Relaxed structures from a DFT study of these cases:
- aminated monoclinic HfO2(001), with 3.8 bridging NH2 and 3.8 bridging OH per nm², after replacing 0.9 NH2 per nm² by Cl
- aminated monoclinic HfO2(001), with 3.8 bridging NH2 and 3.8 bridging OH per nm², after replacing 1.9 NH2 per nm² by Cl
- aminated monoclinic HfO2(001), with 3.8 bridging NH2 and 3.8 bridging OH per nm², after replacing 2.8 NH2 per nm² by Cl
- aminated monoclinic HfO2(001), with 3.8 bridging NH2 and 3.8 bridging OH per nm², after replacing 3.8 NH2 per nm² by Cl

They can include metastable forms and reference structures, such as a clean host or a free molecule. Learned potentials proposed many of the starting structures, and made any amorphous part.

The surface at one coverage (ClH22Hf32N7O64), relaxed in r2SCAN+rVV10 with the first 40 atoms held:
126
Lattice="10.179 0 0 0 10.3684 0 0 0 32" pbc="T T F"
H 9.373 1.047 2
H 4.284 1.05 2.001
H 4.287 6.232 2
H 9.374 6.232 2.001
H 3.098 2.048 2.49
H 8.188 2.046 2.488
H 3.101 7.231 2.486
H 8.187 7.23 2.488
N 3.767 1.36 2.815
N 8.857 1.359 2.814
N 3.769 6.543 2.813
N 8.856 6.543 2.814
O 4.429 3.962 3.258
O 9.518 3.962 3.258
O 4.428 9.146 3.258
O 9.518 9.146 3.258
H 0.518 0.019 3.366
H 5.608 0.019 3.366
H 0.519 5.203 3.366
H 5.607 5.203 3.37
O 1.145 0.739 3.639
O 6.234 0.739 3.64
O 1.146 5.925 3.638
O 6.234 5.923 3.642
Hf 2.993 4.974 4.156
Hf 8.082 4.974 4.157
Hf 2.992 10.159 4.157
Hf 8.082 10.158 4.157
Hf 5.071 2.413 4.383
Hf 10.161 2.412 4.382
Hf 5.071 7.597 4.383
Hf 10.16 7.596 4.383
O 1.775 3.385 4.637
O 6.864 3.384 4.637
O 1.775 8.568 4.637
O 6.864 8.569 4.637
O 3.574 1.24 5.471
O 8.664 1.239 5.471
O 3.574 6.424 5.47
O 8.663 6.423 5.471
O 4.036 3.895 5.789
O 9.124 3.896 5.787
O 4.039 9.075 5.769
O 9.126 9.074 5.774
O 0.789 1.689 6.314
O 5.879 1.683 6.309
O 0.785 6.87 6.314
O 5.878 6.864 6.316
Hf 2.456 2.784 6.663
Hf 7.542 2.782 6.654
Hf 2.466 7.956 6.655
Hf 7.557 7.951 6.659
Hf 4.701 0.224 7.097
Hf 9.8 0.223 7.1
Hf 4.705 5.412 7.117
Hf 9.796 5.415 7.112
O 1.324 4.304 7.367
O 6.405 4.29 7.382
O 1.324 9.483 7.361
O 6.408 9.477 7.361
O 8.21 1.339 8.05
O 3.145 6.52 8.046
O 3.116 1.332 8.062
O 8.234 6.518 8.055
O 3.633 9.035 8.319
O 8.719 9.037 8.336
O 3.596 3.833 8.385
O 8.684 3.844 8.372
O 0.337 0.888 8.974
O 5.427 0.885 8.97
O 0.402 6.103 8.965
O 5.491 6.1 8.976
Hf 7.141 4.944 9.295
Hf 2.073 4.96 9.286
Hf 2.068 10.135 9.279
Hf 7.145 10.135 9.26
Hf 4.193 2.311 9.749
Hf 9.294 2.345 9.708
Hf 4.334 7.63 9.709
Hf 9.436 7.613 9.711
O 0.769 3.53 9.982
O 5.853 3.509 10.008
O 0.961 8.659 10.019
O 6.061 8.664 10.044
O 2.554 1.265 10.648
O 7.663 1.272 10.615
O 2.862 6.412 10.597
O 7.92 6.42 10.611
O 3.356 9.109 10.937
O 8.193 3.908 11.05
O 8.428 9.113 10.984
O 3.104 3.914 11.058
O 10.023 1.617 11.626
O 0.058 6.906 11.645
O 4.9 1.59 11.651
O 5.161 6.91 11.666
Hf 6.46 2.84 11.914
Hf 1.407 2.887 11.897
Hf 6.926 7.805 11.881
Hf 1.837 7.853 11.89
Hf 8.545 0.415 12.333
Hf 3.94 5.401 12.29
Hf 9.034 5.391 12.282
Hf 3.314 0.357 12.462
O 0.517 4.367 12.798
O 5.624 4.358 12.796
O 1.734 9.539 12.901
O 6.943 9.533 13.007
O 7.572 1.831 13.242
O 2.787 6.724 13.191
O 7.905 6.751 13.207
O 2.397 1.876 13.273
H 6.26 9.831 13.646
H 0.501 9.917 13.89
H 3.231 3.312 14.225
H 8.284 3.32 14.205
N 8.324 4.342 14.243
N 9.7 10.137 14.203
N 3.284 4.334 14.259
H 7.391 4.691 14.441
H 2.366 4.696 14.502
Cl 4.506 10.119 14.534
H 9.301 9.299 14.618
H 9.739 0.476 14.927
H 3.939 4.608 14.983
H 8.943 4.629 14.992

The surface at one coverage (Cl2H20Hf32N6O64), relaxed in r2SCAN+rVV10 with the first 40 atoms held:
124
Lattice="10.179 0 0 0 10.3684 0 0 0 32" pbc="T T F"
H 9.373 1.047 2
H 4.284 1.05 2.001
H 4.287 6.232 2
H 9.374 6.232 2.001
H 3.098 2.048 2.49
H 8.188 2.046 2.488
H 3.101 7.231 2.486
H 8.187 7.23 2.488
N 3.767 1.36 2.815
N 8.857 1.359 2.814
N 3.769 6.543 2.813
N 8.856 6.543 2.814
O 4.429 3.962 3.258
O 9.518 3.962 3.258
O 4.428 9.146 3.258
O 9.518 9.146 3.258
H 0.518 0.019 3.366
H 5.608 0.019 3.366
H 0.519 5.203 3.366
H 5.607 5.203 3.37
O 1.145 0.739 3.639
O 6.234 0.739 3.64
O 1.146 5.925 3.638
O 6.234 5.923 3.642
Hf 2.993 4.974 4.156
Hf 8.082 4.974 4.157
Hf 2.992 10.159 4.157
Hf 8.082 10.158 4.157
Hf 5.071 2.413 4.383
Hf 10.161 2.412 4.382
Hf 5.071 7.597 4.383
Hf 10.16 7.596 4.383
O 1.775 3.385 4.637
O 6.864 3.384 4.637
O 1.775 8.568 4.637
O 6.864 8.569 4.637
O 3.574 1.24 5.471
O 8.664 1.239 5.471
O 3.574 6.424 5.47
O 8.663 6.423 5.471
O 4.036 3.896 5.786
O 9.125 3.896 5.786
O 4.037 9.075 5.774
O 9.127 9.075 5.774
O 0.788 1.688 6.313
O 5.877 1.688 6.314
O 0.786 6.87 6.316
O 5.875 6.871 6.317
Hf 2.455 2.783 6.656
Hf 7.544 2.782 6.656
Hf 2.465 7.956 6.658
Hf 7.555 7.956 6.659
Hf 4.707 0.223 7.1
Hf 9.797 0.223 7.1
Hf 4.704 5.415 7.112
Hf 9.793 5.415 7.113
O 1.323 4.303 7.368
O 6.413 4.303 7.367
O 1.326 9.483 7.362
O 6.415 9.484 7.361
O 3.122 1.337 8.054
O 8.212 1.336 8.054
O 3.143 6.522 8.05
O 8.233 6.522 8.051
O 3.632 9.039 8.339
O 8.722 9.039 8.338
O 3.597 3.839 8.374
O 8.687 3.839 8.374
O 0.341 0.883 8.973
O 5.43 0.883 8.973
O 0.395 6.098 8.973
O 5.484 6.097 8.973
Hf 2.061 4.952 9.284
Hf 7.15 4.952 9.284
Hf 2.063 10.135 9.28
Hf 7.153 10.135 9.28
Hf 4.202 2.328 9.718
Hf 9.292 2.328 9.718
Hf 4.336 7.62 9.713
Hf 9.426 7.62 9.713
O 0.783 3.507 9.981
O 5.872 3.506 9.981
O 0.967 8.651 10.024
O 6.056 8.651 10.024
O 2.588 1.263 10.629
O 7.678 1.263 10.628
O 2.836 6.416 10.604
O 7.925 6.416 10.604
O 3.119 3.911 11.049
O 8.208 3.911 11.049
O 3.339 9.104 10.989
O 8.429 9.104 10.989
O 4.936 1.596 11.63
O 10.026 1.596 11.63
O 0.058 6.896 11.651
O 5.148 6.897 11.651
Hf 1.411 2.859 11.897
Hf 6.5 2.859 11.896
Hf 1.83 7.8 11.878
Hf 6.92 7.8 11.878
Hf 3.944 5.382 12.298
Hf 9.033 5.382 12.298
Hf 3.461 0.404 12.412
Hf 8.55 0.403 12.412
O 0.54 4.36 12.774
O 5.63 4.36 12.772
O 1.723 9.591 12.871
O 6.812 9.592 12.87
O 2.477 1.861 13.233
O 7.567 1.861 13.233
O 2.777 6.721 13.192
O 7.867 6.722 13.192
H 1.135 9.824 13.619
H 6.225 9.825 13.618
H 3.238 3.312 14.23
H 8.317 3.312 14.226
N 3.314 4.332 14.275
N 8.4 4.332 14.274
Cl 4.451 10.045 14.529
Cl 9.539 10.042 14.529
H 2.413 4.709 14.554
H 7.503 4.714 14.557
H 3.994 4.575 14.988
H 9.083 4.567 14.987

The surface at one coverage (Cl3H18Hf32N5O64), relaxed in r2SCAN+rVV10 with the first 40 atoms held:
122
Lattice="10.179 0 0 0 10.3684 0 0 0 32" pbc="T T F"
H 9.373 1.047 2
H 4.284 1.05 2.001
H 4.287 6.232 2
H 9.374 6.232 2.001
H 3.098 2.048 2.49
H 8.188 2.046 2.488
H 3.101 7.231 2.486
H 8.187 7.23 2.488
N 3.767 1.36 2.815
N 8.857 1.359 2.814
N 3.769 6.543 2.813
N 8.856 6.543 2.814
O 4.429 3.962 3.258
O 9.518 3.962 3.258
O 4.428 9.146 3.258
O 9.518 9.146 3.258
H 0.518 0.019 3.366
H 5.608 0.019 3.366
H 0.519 5.203 3.366
H 5.607 5.203 3.37
O 1.145 0.739 3.639
O 6.234 0.739 3.64
O 1.146 5.925 3.638
O 6.234 5.923 3.642
Hf 2.993 4.974 4.156
Hf 8.082 4.974 4.157
Hf 2.992 10.159 4.157
Hf 8.082 10.158 4.157
Hf 5.071 2.413 4.383
Hf 10.161 2.412 4.382
Hf 5.071 7.597 4.383
Hf 10.16 7.596 4.383
O 1.775 3.385 4.637
O 6.864 3.384 4.637
O 1.775 8.568 4.637
O 6.864 8.569 4.637
O 3.574 1.24 5.471
O 8.664 1.239 5.471
O 3.574 6.424 5.47
O 8.663 6.423 5.471
O 4.04 3.89 5.767
O 9.129 3.891 5.768
O 4.034 9.084 5.789
O 9.129 9.08 5.78
O 0.785 1.688 6.32
O 5.864 1.698 6.335
O 0.785 6.878 6.313
O 5.872 6.885 6.324
Hf 2.468 2.772 6.657
Hf 7.555 2.775 6.652
Hf 2.453 7.969 6.655
Hf 7.549 7.968 6.657
Hf 4.703 0.227 7.121
Hf 9.797 0.226 7.113
Hf 4.712 5.4 7.093
Hf 9.796 5.406 7.095
O 1.331 4.306 7.343
O 6.426 4.313 7.342
O 6.428 9.512 7.343
O 1.33 9.495 7.367
O 3.121 6.514 8.046
O 3.138 1.337 8.07
O 8.227 1.336 8.056
O 8.213 6.52 8.055
O 3.633 3.841 8.317
O 8.713 3.85 8.319
O 3.594 9.018 8.376
O 8.703 9.023 8.354
O 0.388 0.907 8.982
O 5.454 0.866 9.018
O 5.409 6.025 8.985
O 0.346 6.062 8.963
Hf 2.076 4.967 9.257
Hf 7.156 4.953 9.272
Hf 2.066 10.139 9.293
Hf 7.146 10.11 9.281
Hf 4.331 2.434 9.719
Hf 9.363 2.412 9.69
Hf 4.199 7.501 9.711
Hf 9.325 7.525 9.716
O 5.923 8.595 9.891
O 6.056 3.447 9.991
O 0.919 3.475 9.979
O 0.832 8.677 9.979
O 7.869 1.226 10.608
O 7.699 6.444 10.621
O 2.585 6.458 10.615
O 2.818 1.231 10.661
O 3.282 3.94 10.917
O 8.416 3.923 10.964
O 8.242 9.081 10.994
O 3.171 9.104 11.071
O 0.001 1.73 11.626
O 4.924 6.789 11.644
O 10.048 6.806 11.625
O 5.075 1.813 11.708
Hf 1.738 2.669 11.733
Hf 6.549 7.98 11.825
Hf 6.893 2.646 11.887
Hf 1.434 8.084 11.943
Hf 4.047 0.149 12.326
Hf 8.969 0.2 12.297
Hf 3.429 5.59 12.409
Hf 8.596 5.59 12.411
O 5.81 9.657 12.498
O 0.487 9.588 12.722
O 1.67 4.375 12.823
O 6.82 4.46 12.837
O 2.724 1.628 13.214
O 7.856 1.592 13.193
O 2.402 6.966 13.233
O 7.615 7.059 13.21
H 1.094 4.615 13.581
H 6.232 4.673 13.59
H 2.634 1.576 14.171
H 8.351 8.531 14.27
N 8.37 9.553 14.286
Cl 4.389 4.644 14.445
Cl 9.535 4.822 14.525
Cl 3.565 9.585 14.501
H 7.451 9.88 14.569
H 9.037 9.848 14.994

The surface at one coverage (Cl4H16Hf32N4O64), relaxed in r2SCAN+rVV10 with the first 40 atoms held:
120
Lattice="10.179 0 0 0 10.3684 0 0 0 32" pbc="T T F"
H 9.373 1.047 2
H 4.284 1.05 2.001
H 4.287 6.232 2
H 9.374 6.232 2.001
H 3.098 2.048 2.49
H 8.188 2.046 2.488
H 3.101 7.231 2.486
H 8.187 7.23 2.488
N 3.767 1.36 2.815
N 8.857 1.359 2.814
N 3.769 6.543 2.813
N 8.856 6.543 2.814
O 4.429 3.962 3.258
O 9.518 3.962 3.258
O 4.428 9.146 3.258
O 9.518 9.146 3.258
H 0.518 0.019 3.366
H 5.608 0.019 3.366
H 0.519 5.203 3.366
H 5.607 5.203 3.37
O 1.145 0.739 3.639
O 6.234 0.739 3.64
O 1.146 5.925 3.638
O 6.234 5.923 3.642
Hf 2.993 4.974 4.156
Hf 8.082 4.974 4.157
Hf 2.992 10.159 4.157
Hf 8.082 10.158 4.157
Hf 5.071 2.413 4.383
Hf 10.161 2.412 4.382
Hf 5.071 7.597 4.383
Hf 10.16 7.596 4.383
O 1.775 3.385 4.637
O 6.864 3.384 4.637
O 1.775 8.568 4.637
O 6.864 8.569 4.637
O 3.574 1.24 5.471
O 8.664 1.239 5.471
O 3.574 6.424 5.47
O 8.663 6.423 5.471
O 4.041 3.893 5.771
O 9.13 3.893 5.771
O 4.043 9.079 5.771
O 9.133 9.078 5.771
O 0.771 1.718 6.338
O 5.859 1.719 6.34
O 0.773 6.897 6.34
O 5.861 6.9 6.342
Hf 2.464 2.782 6.656
Hf 7.553 2.782 6.656
Hf 2.459 7.975 6.656
Hf 7.549 7.975 6.657
Hf 4.713 0.215 7.101
Hf 9.803 0.215 7.1
Hf 4.709 5.398 7.097
Hf 9.798 5.397 7.097
O 1.353 4.335 7.329
O 6.444 4.338 7.326
O 1.365 9.544 7.313
O 6.455 9.546 7.312
O 3.136 1.343 8.059
O 8.225 1.342 8.058
O 3.133 6.527 8.053
O 8.222 6.526 8.054
O 3.63 3.845 8.344
O 8.719 3.845 8.342
O 3.632 9.038 8.334
O 8.722 9.038 8.334
O 0.341 0.834 9.012
O 5.427 0.828 9.015
O 0.336 6.007 8.994
O 5.423 6.003 8.999
Hf 2.07 4.956 9.273
Hf 7.158 4.954 9.274
Hf 2.087 10.169 9.277
Hf 7.176 10.169 9.277
Hf 4.271 2.368 9.708
Hf 9.358 2.367 9.706
Hf 4.267 7.549 9.672
Hf 9.356 7.547 9.673
O 6.065 8.556 9.848
O 0.953 3.393 9.932
O 6.053 3.38 9.922
O 0.971 8.56 9.851
O 2.745 6.401 10.641
O 7.835 6.4 10.643
O 2.764 1.229 10.651
O 7.854 1.229 10.651
O 3.221 3.917 10.973
O 8.318 3.918 10.971
O 3.255 9.098 10.97
O 8.346 9.096 10.97
O 5.039 6.937 11.583
O 10.136 6.924 11.579
O 5.034 1.775 11.655
O 10.124 1.768 11.651
Hf 1.585 8.031 11.804
Hf 6.672 8.032 11.804
Hf 1.59 2.888 11.908
Hf 6.688 2.886 11.907
Hf 3.931 5.378 12.242
Hf 9.016 5.378 12.246
Hf 3.981 0.172 12.262
Hf 9.072 0.167 12.263
O 5.665 4.462 12.43
O 0.664 9.609 12.419
O 5.753 9.613 12.413
O 0.565 4.447 12.476
O 7.608 1.472 13.15
O 2.523 1.49 13.153
O 2.703 6.92 13.174
O 7.805 6.93 13.175
H 7.996 7.294 14.05
H 2.488 1.484 14.115
H 7.574 1.467 14.112
H 2.88 7.262 14.06
Cl 3.137 4.15 14.206
Cl 8.146 4.135 14.18
Cl 3.568 9.545 14.481
Cl 8.667 9.546 14.49
